DFT results

free-standing Hf0.5Zr0.5O2 slab (parent phase: monoclinic P21/c, orientation: (101), cation layers: 12), Hf planes alternating with Zr planes, no capping or adsorbates by r2SCAN+rVV10 (remark: this method missed its lab check) -> percent change in the distance between cation planes 1 and 2 with respect to the bulk (counting inward from each surface and averaging the two) -25.5 %, percent change in the distance between cation planes 2 and 3 with respect to the bulk (counting inward from each surface and averaging the two) 15.9 %, percent change in the distance between cation planes 3 and 4 with respect to the bulk (counting inward from each surface and averaging the two) -3.5 %, percent change in the distance between cation planes 4 and 5 with respect to the bulk (counting inward from each surface and averaging the two) 1.8 %, percent change in the distance between cation planes 5 and 6 with respect to the bulk (counting inward from each surface and averaging the two) -0.4 %, percent change in the distance between cation planes 6 and 7 with respect to the bulk (counting inward from each surface and averaging the two) 0.7 %
unsupported 6-cation-layer (011) slab cleaved from ferroelectric o-HfO2 (Pca21), P_s along c, 1 × (OH⁻ on the + face, H⁺ on the − face) adsorbed per cell of area 37 Å² by r2SCAN+rVV10 (remark: not checked against measurements) -> interlayer relaxation between cation layers 1 and 2 relative to the bulk (numbered from the positive polar surface) -22.4 %, interlayer relaxation between cation layers 2 and 3 relative to the bulk (numbered from the positive polar surface) 11.4 %, interlayer relaxation between cation layers 3 and 4 relative to the bulk (numbered from the positive polar surface) -3.9 %, interlayer relaxation between cation layers 4 and 5 relative to the bulk (numbered from the positive polar surface) 6.0 %, interlayer relaxation between cation layers 5 and 6 relative to the bulk (numbered from the positive polar surface) -10.4 %
free-standing ZrO2 slab (parent phase: monoclinic P21/c, orientation: (111), cation layers: 2), adsorbate-free by r2SCAN+rVV10 (remark: this method missed its lab check) -> percent change in the distance between cation planes 1 and 2 with respect to the bulk (counting inward from each surface and averaging the two) -1.3 %